Calculated properties

- C20H12CuN2O4 (space group C2/c): r2SCAN+rVV10 separation of the two highest valence bands in the VBM spin channel 0.00 eV, absolute VBM↑–VBM↓ separation 0.45 eV
- W2CrB2 (space group P4/mbm): r²SCAN density of states at the Fermi energy including spin-orbit interaction 0.48 per eV per atom, atomization energy per atom with SOC 6.57 eV per atom
- Al1 Ir4 Ta3 (space group P4/mmm): r²SCAN single-crystal elastic constant C11 462 GPa, single-crystal elastic constant C12 186 GPa, single-crystal elastic constant C13 202 GPa, single-crystal elastic constant C33 471 GPa, single-crystal elastic constant C44 152 GPa, single-crystal elastic constant C66 86.0 GPa
- Au2 Cu1 La4 Sb8 (space group I-42m): r2SCAN+rVV10 spectral reflectance R(λ) at 450 nm 48 %, spectral reflectance R(λ) at 550 nm 47 %, spectral reflectance R(λ) at 633 nm 43 %, spectral reflectance R(λ) at 650 nm 42 %
- Ca2 Ge1 In1 (space group Amm2): r²SCAN unscreened Drude ħω_p 2.60 eV, lowest principal unscreened plasma frequency 1.17 eV, first (lowest) plasmon energy 11.85 eV, threshold photon energy ħω_ib for interband absorption 0.41 eV, solar energy absorption of an opaque layer 54 %, visible light transmission (VLT) through a 10 nm film 27 %
- Lu1 Pd2 Si1 (space group Pnma): r²SCAN occupation n_3p per Si atom 3.0, centroid of the occupied Si 3p PDOS (E_F = 0) -3.80 eV
- CeRu2P2 (space group I4/mmm): r²SCAN V_zz at the Ru nucleus 0.06 ×10²¹ V/m², asymmetry parameter of the electric field gradient at Ru 0.00, absolute value of the nuclear quadrupole coupling constant of ruthenium 0.617 MHz, highest Ru NQR frequency 0.185 MHz, V_zz at the P nucleus 4.94 ×10²¹ V/m², asymmetry parameter of the electric field gradient at P 0.00
- Cu1 Ga1 Mg3 Y3 Zn1 (space group P-6): r²SCAN occupation n_4d per Y atom 2.4, centroid of the occupied Y 4d PDOS (E_F = 0) -1.37 eV, occupation n_3d per Cu atom 9.8, centroid of the occupied Cu 3d PDOS (E_F = 0) -3.03 eV, occupation n_3d per Zn atom 9.9, centroid of the occupied Zn 3d PDOS (E_F = 0) -7.04 eV
- Ag1 Pt2 Y5 (space group I4/mcm): r²SCAN mean Y Bader volume 18.8 Å^3, mean Pt Bader volume 34.2 Å^3, mean Ag Bader volume 39.3 Å^3
- Hf3 Ni12 Sn1 (space group P4/mmm), 119Sn Mössbauer spectrum: r²SCAN Sn isomer shift δ (vs. CaSnO3 or SnO2) 1.38 mm/s, Sn quadrupole splitting -0.14 mm/s, V_zz at the Sn nucleus 1.66 ×10²¹ V/m², asymmetry parameter of the electric field gradient at Sn 0.00
- YHf4Zn5 (space group P4/mmm): r²SCAN average interband ε₂ between 800 and 2500 nm 29
- NiPd5Au6 (space group Immm): r²SCAN density of electronic states at ε_F 0.48 per eV per atom
- Al3 Rh1 Zr3 (space group Cmcm): r²SCAN density of electronic states at ε_F 0.69 per eV per atom
- Re1 Ti2 Zn1 (space group P4/mmm): r²SCAN closest Ti–Re contact distance 2.67 Å, closest Ti–Zn contact distance 2.74 Å
- Pd1 Sc1 Y1 Zn1 (space group F-43m): r²SCAN occupation n_4d per Y atom 2.4, centroid of the occupied Y 4d PDOS (E_F = 0) -2.11 eV, occupation n_3d per Sc atom 1.8, centroid of the occupied Sc 3d PDOS (E_F = 0) -1.78 eV, occupation n_4d per Pd atom 9.3, centroid of the occupied Pd 4d PDOS (E_F = 0) -3.42 eV
- In1 Pt2 Sr2 (space group C2/c): r²SCAN shear modulus of elasticity 29.4 GPa, Young's modulus 77.0 GPa, ν 0.31, theoretical density 8.97 g/cm³, B 66.9 GPa, universal anisotropy index A^U 0.18